| Compound | Case | Functional | Remark | Initial-state coadsorption energy E_coads for both molecules (negative values indicate binding) [eV] | Overall reaction energy, separated reactants to separated products [eV] | Reaction energy from the separated reactants to the adsorbed products, before desorption [eV] | Combined desorption energy of the two gas-phase products [eV] |
|---|---|---|---|---|---|---|---|
| amorphous SiO2 with 4.1 OH per nm² | etch step (*O)SiF3 + HF(g) + HF(g) → *OH + HF(g) + SiF4(g) (HF breaking the last Si-O back bond, with a second HF as the proton's relay; once the site has reacted with 1 HF), at a site where one Si atom starts bonded to F at 1.56, F at 1.57, F at 1.57, O at 1.59 Å, 1.45 nm² cell | ωB97M-V//r2SCAN+rVV10 with a CCSD(T) cluster correction | not checked against measurements; one patch of a glass that a learned potential made; one site of one small amorphous model; the surface is metastable, as it has a lower form | -1.11 | -0.12 | -0.96 | 0.84 |